Compound & Space group & Case & Theory & Remark & Result \\
\hline
TS of the protolysis HfI4(g) + (CH3)2NNH2(g) → Hf(CH3N(CH3)NH)I3(g) + HI(g) & - & singlet path, step 1 of 2 & ωB97X-D3(BJ) & - & r(H–I) for the bond made in the reaction 2.18 angstrom; Mayer bond order (MBO) of the H–I bond created during the reaction 0.44 \\
ferroelectric orthorhombic hafnium(IV) oxide & - & nearest-neighbor $\mathrm{Zr_{Hf}}$–$\mathrm{Ti_{Hf}}$ pair, charge -2, spin 1, about C1 symmetry, nucleus: Ti with 7 O at 2.15 to 2.40 Å, part of the defect and with the most spin & HSE06 & transition-metal guests' couplings missed their lab check; the electron may be partly the host's own; the orbital term is left out, and may be large & axial component of the ⁴⁷Ti hyperfine tensor, (A∥ − a$_{iso}$)/2 -1.86 MHz \\
CH$_{3}$OH* dissociation into CH$_{3}$O* + H* on the Mo(321) surface at an acac coverage of 1.8 nm⁻² & - & 1.67 nm² cell, acac: acetylacetonate & optB88-vdW//rev-vdW-DF2 & the same calculation in rev-vdW-DF2 missed its lab check on clean surfaces' barriers; the layer has a lower arrangement that the search missed; the clean surface's cell may differ in width & ΔΔE_TS (covered − clean, each vs. gas phase) 0.14 eV \\
amorphous Si$_{3}$N$_{4}$ surface with 4.3 NH$_{2}$ and 4.3 NH groups per nm² & - & C atom (in a molecule with no bond to the surface; bonded to 3 H and C; one of 2 alike) of intact adsorbed iPrOH, surface coverage 0.86 nm⁻² & PBEsol ΔSCF on r²SCAN+rVV10 geometries & its lab check passed, but had no case like this; one small patch, and a learned potential made the glass; the surface is metastable, as it has a lower form & C 1s BE (vs. E$_{vac}$ of the adsorbate-free surface, one-point calibration to experiment) 289.13 eV \\
water attack on cluster-modeled InN (In(OH)F(H$_{2}$O)-NHIn(OH)$_{2}$(H$_{2}$O)) with In-N bond rupture in aqueous solution & - & hydrolytic cleavage in neat water with 3 additional explicit waters & r²SCAN-D4/SMD//B3LYP-D4 & this method missed its lab check; the metal has fewer neighbors than in many solids, so may react far more easily than its film; the metal may hold too few waters; ωB97M-V's barriers on metals are below measured ones; forms with a further bridge, which can be much lower, were left out & Gibbs free energy barrier at 25 °C (largest rise from the reactants or any preceding minimum) 58.3 kJ mol⁻¹; log10 of the per-bond transition state theory rate in s⁻¹ at 25 °C in pure H2O 2.6 \\
amorphous mixed oxide of indium, gallium and zinc in the atomic proportions 2:3:1 & - & O atom (bonded to 2 Ga and 1 Zn; 3.13 Å from the defect) at interstitial H (charge -1; as a hydroxyl; nearest metals Zn at 2.3 Å, Ga at 2.5 Å, In at 2.7 Å, In at 3.0 Å and Ga at 3.1 Å) & r2SCAN & not checked against measurements; a learned potential made the glass; it may ionize in a larger cell; metals trap two of the electrons, and in HSE06 such forms are almost never as stable as charge +1; includes a lasting rearrangement of the glass; without the cell's charged background, about 0.2 eV higher per unit of positive charge; with the core hole its sign may differ & ΔE$_{B}$(O 1s, initial state) with respect to the pristine-film O average -0.23 eV; initial-state oxygen 1s core-electron binding energy minus that of the same atom without the defect -0.06 eV \\
otherwise saturated H/Si(001)-(2×1) surface & - & reaction GeH3SiH3(g) → GeH2SiH3* + H* (dissociative adsorption) at the two atoms of one dimer (bare Si and bare Si), simulation cell of area 2.36 nm² & transition-state theory on HSE06-D3(BJ)//r²SCAN+rVV10 with a ωB97M-V cluster correction & r2SCAN+rVV10 missed its lab check on barriers & log10 of the pseudo-first-order rate constant (s⁻¹) for reaction of a free site with the gas at 1 Torr and 400 °C 3.0; log10 of the pseudo-first-order rate constant (s⁻¹) for reaction of a free site with the gas at 1 Torr and 600 °C 2.7; log10 of the pseudo-first-order rate constant (s⁻¹) for reaction of a free site with the gas at 1 Torr and 800 °C 2.6; log10 of the pseudo-first-order rate constant (s⁻¹) for reaction of a free site with the gas at 1 Torr and 1000 °C 2.5; decadic logarithm of the unimolecular rate constant (s⁻¹) for reaction of the adsorbed complex at 400 °C 10.1; decadic logarithm of the unimolecular rate constant (s⁻¹) for reaction of the adsorbed complex at 600 °C 10.6 \\
thermal ALD process for Ti5Si3 with TiI4 as the first precursor and SiH2I2 as the second reactant on Si- and Ti-co-terminated Ti5Si3(0001) & - & doses: 10 Pa for 2 s then 100 Pa for 10 s, with 5 s purges & a mean-field microkinetic model on RPBE//rev-vdW-DF2 (worse than guessing on published processes) & this model missed its lab check; etching; that may be false, as this functional puts deposition too far uphill & net GPC (Si, 200 °C) -0.69 atoms/nm²; net GPC (Ti, 200 °C) -1.1 atoms/nm² \\
atomic silicon adsorbed on ruthenium (0001) with silicon preadsorbed at 12.6 atoms/nm² & - & A = 1.59 nm² & r²SCAN+rVV10//rev-vdW-DF2 & the same calculation in rev-vdW-DF2 missed its lab check on clean surfaces; the layer has a lower arrangement that the search missed; the search may have missed a lower arrangement of the layer & formation energy relative to SiH$_{4}$(g) and H$_{2}$(g) -0.97 eV \\
HfZrO4 & Pc & C on O's site next to La on Zr's site, an ordered alloy, in its lowest form at each charge & HSE06 & not checked against measurements & V$_{rel}$ (q = 0) 15.7 Å3 \\
H$_{2}$O$_{2}$ on the bare (111) surface of bixbyite Y$_{2}$O$_{3}$ & - & coverage 0.52 per nm², reacted: split into O2H (on Y) and H (on O), 1 O-H bond opened & ωB97M-V//r²SCAN+rVV10 & other products may be lower & reactive adsorption energy from the gas (negative if exothermic) -3.03 eV \\
Hf(N(CH3)2)(NH2)Cp adsorbed on Hf/N-terminated HfN(100) & - & - & optB88-vdW//rev-vdW-DF2 & the same calculation in rev-vdW-DF2 missed its lab check & E$_{f}$ (vs. Hf(s), CH$_{4}$(g), NH$_{3}$(g), H$_{2}$(g)) 2.62 eV \\
amorphous mixed oxide of indium, gallium and zinc in the atomic proportions 1:3:2 & - & O atom (bonded to 2 Ga and 1 Zn; 3.81 Å from the defect) (the higher in shift of 2 such) at an O vacancy with one H 3.8 Å away (charge -1; as H on metal; the missing O was bonded to 3 Ga; the metals nearest to the vacant site are Ga at 1.4 Å, In at 2.1 Å, Zn at 2.4 Å, Ga at 3.3 Å and Ga at 3.4 Å) & r2SCAN & not checked against measurements; a learned potential made the glass; metals trap two of the electrons, and in HSE06 such forms are almost never as stable as charge +1; without the cell's charged background, about 0.2 eV higher per unit of positive charge; with the core hole its sign may differ & ΔE$_{B}$(O 1s, initial state) with respect to the pristine-film O average 0.18 eV; initial-state oxygen 1s core-electron binding energy minus that of the same atom without the defect 0.01 eV \\
non-crystalline Ga-Zn oxide of metal composition Ga:Zn = 1:1 & - & O atom (bonded to 2 Ga and 1 Zn; 3.86 Å from the defect) at interstitial H (charge +1; as a hydroxyl; nearest metals Zn at 2.3 Å, Zn at 2.4 Å, Zn at 2.4 Å, Zn at 2.6 Å and Ga at 3.6 Å) & r2SCAN & not checked against measurements; a learned potential made the glass; without the cell's charged background, about 0.2 eV higher per unit of positive charge; with the core hole its sign may differ & ΔE$_{B}$(O 1s, initial state) with respect to the pristine-film O average -0.03 eV; initial-state oxygen 1s core-electron binding energy minus that of the same atom without the defect 0.12 eV \\
amorphous mixed oxide of indium, gallium and zinc in the atomic proportions 5:1:6 & - & In atom (neighbours O at 2.08, 2.11, 2.14, 2.17 and 2.20 Å; nearest metal Zn at 3.06 Å; 4.86 Å from the defect) at an O vacancy with one H 2.7 Å away (charge 0; as H on metal; the missing O was bonded to 2 In and 2 Zn; the metals nearest to the vacant site are In at 2.0 Å, Zn at 2.0 Å, In at 2.2 Å, Zn at 2.7 Å and Ga at 3.6 Å) & HSE06 on r²SCAN geometries & a learned potential made the glass; this form is never the stable one in HSE06 & s-projected atomic spin population (PAW sphere) 0.001 electrons; l = 1 projected spin population in the atom's PAW augmentation sphere 0.001 electrons; n$_{d}$↑ − n$_{d}$↓ in the atom's PAW sphere 0.000 electrons \\
amorphous Ta2O5 between TiN(001) electrodes with 5.2 more O per nm² & - & Ta atom (bonded to 1 N at 1.88 Å and 4 O at 1.90 to 2.04 Å; bonded to the added N; 3.8 Å into the amorphous Ta2O5 from the electrode's outer plane) at N on O's site (2.0 Å into the amorphous Ta2O5 from the electrode's outer plane) in a stack & r²SCAN ΔSCF & atoms' shifts narrowly missed their lab check; one small model of the interface; the oxide's binding energies are probably too high & shift in Ta 4f core-electron binding energy (CEBE) on going from TaF$_{5}$ gas (vacuum-level zero) to the solid (Fermi-level zero) -10.72 eV \\